Computed values

## gas-phase reaction SbH2(iBu) → SbH + isobutane
CCSD(T)//PBE0-D3(BJ) results
remark: not checked against measurements; the products need a change of spin
single-step enthalpy barrier at 298 K: 176.0 kJ mol⁻¹

## the gas-phase reaction BiH2(iBu) → BiH3 + Me2C=CH2
ωB97M(2)//PBE0-D3(BJ) results
remark: not checked against measurements; a lower saddle may have been missed
single-step enthalpy barrier at 298 K: 223.9 kJ mol⁻¹

## gas-phase reaction Hf(MeCp)2(CH3)2 + cyclo[NHSiH2NHSiH2] → Hf(cyclo[NSiH2NHSiH2])(MeCp)(CH3)2 + MeCpH, second reactant: a molecular model of a silazane ring of two Si; surface modeled: silicon nitride; MeCpH: 1-methylcyclopentadiene
PW6B95-D3(BJ)//ωB97X-D3(BJ) results
remark: not checked against measurements; a structure keeps a stray imaginary mode
singlet TS enthalpy relative to isolated reactants (T = 298 K): 121.4 kJ mol⁻¹

## gas-phase reaction SnH3(NEtMe) → SnH2 + HNEtMe
ωB97M(2)//PBE0-D3(BJ) results
remark: not checked against measurements
single-step enthalpy barrier at 298 K: 186.7 kJ mol⁻¹

## gas-phase reaction Si(CH3)3(OCH3) + cyclo[OSiH2OSiH2OSiH2] → Si(CH3)3(OSiH2OSiH2OSiH2OCH3), second reactant: a molecular model of a siloxane ring of three Si; surface modeled: silica
PBE0-D3(BJ)//ωB97X-D3(BJ) results
remark: not checked against measurements
singlet TS enthalpy relative to isolated reactants (T = 298 K): 91.1 kJ mol⁻¹

## WO2Cl2 + H2 → W(OH)2Cl2 (addition, gas phase)
CCSD(T)//ωB97X-D3(BJ) results
remark: not checked against measurements; strong spin-orbit coupling is left out; its basis overbinds saddles with such heavy atoms, so the barrier is probably too low
singlet TS enthalpy relative to isolated reactants (T = 298 K): 248.0 kJ mol⁻¹

## gas-phase reaction Rh(acac)(cod) → Rh(CH3)(cod) + CH3C(O)CHCO, acac: acetylacetonate, cod: 1,5-cyclooctadiene
RPBE//PBE0-D3(BJ) results
remark: the same calculation in ωB97M-V missed its lab check on main-group barriers; the saddle lies below the separated products; a bond opens before this saddle, over an unknown barrier
single-step activation enthalpy at 298 K: 165.5 kJ mol⁻¹

## gas-phase reaction SiH3(NEtMe) → SiH4 + MeN=CHMe
ωB97M(2)//PBE0-D3(BJ) results
remark: not checked against measurements
single-step enthalpy barrier at 298 K: 306.6 kJ mol⁻¹